crystal, space group, functional, result
LaFeGa₂, Cmcm, r²SCAN, shortest Fe–Ga distance 2.53 Å; shortest La–Fe distance 3.16 Å
C₅H₁₃NO₇, P2₁, r2SCAN+rVV10, shortest H–O distance 0.98 Å; shortest H–N distance 1.02 Å; shortest C–H distance 1.09 Å; shortest C–O distance 1.22 Å